Computed values

r2SCAN+rVV10 gives the reaction BH3(g) + H* → BH2* + H2(g) (exchange with a surface group; the two bonds swap partners) at a surface Si atom on H-terminated Si(111) (1.15 nm² slab cell) (remark: not checked against measurements) a ΔE_ads before reaction (negative if bound) of -0.83 eV and a ΔE_rxn from the separated reactants to the separated products of 0.01 eV.
ωB97M-V//r2SCAN+rVV10 predicts that the etch step (*O)2Si(OH)2 + H2O(g) → (*O)Si(OH)3 + *OH (H2O breaking the Si-O back bond) on hydroxylated α-quartz SiO₂(0001) with 9.7 geminal silanols per nm² (lateral cell area of 1.44 nm²) (remark: not checked against measurements) has an adsorption energy of the reactant in the initial state, negative when bound of -0.44 eV, a reaction energy from the separated reactants to the product of 0.27 eV and a minimum ΔE_rxn over the sites sampled (separated reactants → product) of 0.10 eV.